Q: What does r2SCAN give for Be₂SiS₄ in No. 121?
A: The formation energy is -0.98 eV per atom.

Q: What does r2SCAN+rVV10 give for Ba₃Sn₂O₅S₂ in No. 139?
A: The electrons' distance to the next band at their edge is 2.31 eV, the holes' least distance to the next band, among the states near their edge is 0.00 eV, the hole mass in the lightest direction is 0.65 mₑ, the distance from the holes' edge to the other spin's is 0.00 eV and the holes' distance to the next band at their edge is 0.00 eV.

Task: estimate the r2SCAN result for VRuIr₆ in No. 221 (wavelength: 633, thickness: 10).
Answer: least plasma energy over polarisations 5.25 eV, ratio of the second-greatest to the greatest of the three principal plasma energies 1, reflectance at 633 nm 69 %, plasmonic quality −ε1/ε2 at 633 nm 0.19, lightness L* 87 and redness a* -1

Q: What does r2SCAN give for La₂Rh₃CuGe₄ in No. 115?
A: The density is 8.40 g/cm³, the energy above competing phases is 36 meV/atom, the cohesive energy is 5.19 eV/atom and the states at Fermi level is 0.59 per eV per atom.

Task: estimate the Boltzmann equation in r2SCAN result for Ba₆SrCa₂Al₆O₁₈ in No. 166 (temperature: 600).
Answer: mean lattice thermal conductivity in r2SCAN at 600 K 1.16 W/(m K), lattice thermal conductivity in its worst direction at 600 K by the Boltzmann equation in r2SCAN 1.10 W/(m K), ratio of the best direction's lattice thermal conductivity to the worst's at 600 K by the Boltzmann equation in r2SCAN 1.09, mean width of the phonons, as a share of their frequency, at 600 K by the Boltzmann equation in r2SCAN 7.80 % and share of the lattice thermal conductivity that is tunnelling between modes at 600 K by the Boltzmann equation in r2SCAN 53.00 %

Task: estimate the HSE06, on the structure from r2SCAN+U, of the electrons alone, at long wavelengths result for TlBiNiMnO₆ in No. 7.
Answer: refractive index in HSE06 2.687 and birefringence in HSE06 0.057

Q: What does r2SCAN give for BaSrCrWO₆ in No. 216?
A: The density is 7.45 g/cm³, the energy above competing phases is 38 meV/atom, the cohesive energy is 6.02 eV/atom and the states at Fermi level is 0.17 per eV per atom.

Q: What does r2SCAN+rVV10 give for MgAl2Se4 in I-42m?
A: The magnetic moment is 0.00 μB per atom.

Task: estimate the Boltzmann transport at a constant relaxation time (r2SCAN's bands fitted to HSE06's, with spin-orbit coupling) result for Cs₂MgHgBr₆ in No. 225 (temperature: 600, bands: hse06, doping: 21).
Answer: peak power factor with holes at 600 K for 10 fs 25.6 μW/(cm K²), peak power factor with holes at 600 K for 10 fs along the best axis 25.6 μW/(cm K²) and ratio of the best axis's peak power factor with holes at 600 K to the worst axis's at that doping 1.0

Task: estimate the r2SCAN+U result for Ni₃GeO₅ in No. 12.
Answer: volume 10.0 Å³ per atom

Task: estimate the r2SCAN result for LiHfS₂ in No. 227.
Answer: least plasma energy over polarisations 3.82 eV, ratio of the second-greatest to the greatest of the three principal plasma energies 1, share of sunlight that a flat surface absorbs 58 %, transmittance of daylight through a film 10 nm thick 92 %, plasmonic quality −ε1/ε2 at 633 nm 0.00 and reflectance at 633 nm 11 %

Task: estimate the HSE06 result for Li₂TiO₂ in No. 160.
Answer: complexity factor of the holes in HSE06 7.0, hole mass in HSE06, in the lightest direction 0.63 mₑ, assured complexity factor of the holes in HSE06 7.0 and assured density-of-states mass of the holes in HSE06 3.41 mₑ

Task: estimate the r2SCAN result for Pd₂Cu₅Be₅ in No. 129.
Answer: ratio of the second-greatest to the greatest of the three principal plasma energies 1, share of sunlight that a flat surface absorbs 15 %, transmittance of daylight through a film 10 nm thick 51 %, plasmonic quality −ε1/ε2 at 532 nm 2.23, reflectance at 532 nm 78 % and contrast of the reflectance between polarisations at 532 nm 1 points

Task: estimate the r2SCAN result for Ni₄InO₈ in No. 166 (remark: the magnetic order is undecided).
Answer: largest atomic moment 1.63 μB, magnetisation 0.00 T and size of the spin polarisation at Fermi level 0.00 %

Q: What does r2SCAN give for MnSc4Zr3N8 in R-3m?
A: The bulk modulus is 225 GPa.

Task: estimate the HSE06 result for (OF₂)(PF₅) in No. 1.
Answer: theoretical least direct gap 6.34 eV

Q: What does PBEsol give for Nb2ZnN in P63/mmc?
A: The density is 7.91 g/cm³, the energy above competing phases is 176 meV/atom and the states at Fermi level is 0.53 per eV per atom.

Task: estimate the r2SCAN+rVV10 result for the (130) surface of RbPrZnS3 in Cmcm.
Answer: surface energy 0.46 J/m²

Q: What does HSE06 give for GeTe (germanium monotelluride) in No. 186 (carriers: holes)?
A: The hole mass in HSE06, in the lightest direction is 0.17 mₑ, the hole mass in HSE06, in the heaviest direction is 0.69 mₑ, the assured density-of-states mass of the holes in HSE06 is 0.56 mₑ, the complexity factor of the holes in HSE06 is 4.0, the assured complexity factor of the holes in HSE06 is 4.0 and the least vertical distance from the holes' band to the next, near its edge, in HSE06 is 0.16 eV.

Q: What does PBEsol give for Sc₇As₅Te₂(011̄2) in No. 166?
A: The work function is 3.89 eV.

Task: estimate the r2SCAN+rVV10 result for the (100) surface of Zn11(CN2)10(OH)F in Imm2.
Answer: surface energy 0.59 J/m²

Task: estimate the r2SCAN result for the (112) surface of Hf4NiPt3 in Pmm2 (no spin).
Answer: surface energy 1.93 J/m²

Task: estimate the r2SCAN result for Ge₂SiN₄ in No. 11.
Answer: density 4.65 g/cm³, energy above competing phases 9 meV/atom and cohesive energy 5.01 eV/atom

Q: What does r2SCAN+rVV10 give for RuO2 in Pbcn?
A: The width of the hyperbolic range of photon energy is 0.00 eV, the chroma C* is 24, the lightness L* is 66, the redness a* is 16, the yellowness b* is 17 and the share of sunlight that a flat surface absorbs is 51 %.